{"formula": "LiZnSi", "sg": "F-43m", "xc": "isotropic Eliashberg theory in PBEsol", "isotropic Eliashberg Tc [K]": 1.0}
{"formula": "BaCaIrH7", "sg": "P3m1", "xc": "DFT-PBE", "magnetic moment [μB per atom]": 0.00}
{"formula": "YbRh2B2C", "sg": "I4/mmm", "xc": "DFT-r2SCAN", "magnetic moment [μB per atom]": 0.00}
{"formula": "Na4HgP2", "sg": "R-3m", "xc": "r2SCAN+rVV10", "theoretical density [g/cm³]": 3.27, "decomposition energy ΔEd (compound minus competing phases) [meV atom⁻¹]": -9, "cohesive energy per atom [eV atom⁻¹]": 2.22}
{"formula": "TaAlB4", "sg": "P6/mmm", "xc": "r2SCAN, from the Fermi surface", "⟨ħω_p⟩ [eV]": 4.91}
{"formula": "K3WO3F3", "sg": "R3", "xc": "DFT-HSE06", "theoretical band gap Eg [eV]": 6.23, "measured": "K3WO3F3 (monoclinic, Cm): band gap 4.3 eV (298 K, minimum energy of interband transitions)"}
{"formula": "Na2AuAs", "sg": "Cmcm", "xc": "DFT-r2SCAN", "theoretical density [g/cm³]": 5.84}
{"formula": "Hf3TiN2Cl4", "sg": "Pm", "xc": "r2SCAN+rVV10", "cell volume per atom [Å^3/atom]": 16.8}